Simulation summary

At the GGA-PBEsol level, BaSrB2S5 (P1) shows a bulk modulus of 20 GPa. At the PBEsol+D3 level, ordered In₀.₇₅Ga₀.₂₅Se₀.₅S₀.₅ (R3m) shows a bulk modulus of 39 GPa. At the PET-OMat-S (machine-learned potential) level, AlRuHf₄C₂ (P6̄m2) shows a bulk modulus of 152 GPa. According to PET-MAD-S 1.6 (machine-learned potential), SnOs₂Ti (Fm3̄m) has a bulk modulus of 228 GPa. According to SevenNet-0 (machine-learned potential), ZnCu₃N (Pm3̄m) has a bulk modulus of 128 GPa. At the PET-OMAD-S (machine-learned potential) level, Pd₃Mo (Pmm2) shows a bulk modulus of 224 GPa. At the GGA-PBEsol level, GaAl₂Pd₃O₆ (C2/m) shows a bulk modulus of 198 GPa. At the PET-OMat-S (machine-learned potential) level, Cd₃AuBa (I4mm) shows a bulk modulus of 43 GPa.